| Crystal | Space group | System | Method | Remark | Highest phonon wavenumber at q = 0 (without LO–TO splitting) [cm^-1] |
|---|---|---|---|---|---|
| ordered Rb0.5Cs0.5ScTe2 | P-6m2, hexagonal | - | LDA | without LO-TO splitting | 250 |
| CsBeP | P4/nmm | - | PBEsol | without LO-TO splitting | 549 |
| S4Te3Zn7 | R3m, rhombohedral | - | PBEsol | without LO-TO splitting | 327 |
| ordered InSn0.5Ge0.5Se2 | P2/m, monoclinic | - | MACE-MPA-0 (machine-learned potential) | without LO-TO splitting | 133 |
| Ni2Te | Cmcm, orthorhombic | +1.5% biaxial strain in (010), no Poisson relaxation | rVV10 | without LO-TO splitting | 250 |
| ordered BaPdSi0.5Ge2.5 | Amm2, orthorhombic | - | r²SCAN | without LO-TO splitting | 269 |
| Cd4Co | I4/m, tetragonal | biaxially strained by +0.75% in the (001) plane | r²SCAN | without LO-TO splitting | 204 |
| MgPb2SnTe4 | R3m, rhombohedral | +2% biaxial strain in (11-20), no Poisson relaxation | r²SCAN | without LO-TO splitting | 193 |
| HfO4Sr2 | Pbam, orthorhombic | biaxially strained by +3% in the (001) plane | r²SCAN | without LO-TO splitting | 612 |
| Bi3InSe6 | R3m, rhombohedral | - | r2SCAN+D3(BJ) | without LO-TO splitting | 192 |
| As2SSe2 | R-3m, rhombohedral | - | rVV10 | without LO-TO splitting | 247 |
| Ga3InN3Sb | Pm, monoclinic | - | HSE06 | without LO-TO splitting | 739 |
| GaNbRu2 | Fm-3m, cubic | in the VRu2Ga lattice | PBEsol | without LO-TO splitting | 278 |
| Au2Se | P-3m1, trigonal | - | PBEsol | without LO-TO splitting | 151 |
| BiGd2O2 | I4/mmm, tetragonal | +0.5% strain applied along the [001] axis | r²SCAN | without LO-TO splitting | 509 |
| Al5As6Ga | C222, orthorhombic | - | PBEsol | without LO-TO splitting | 383 |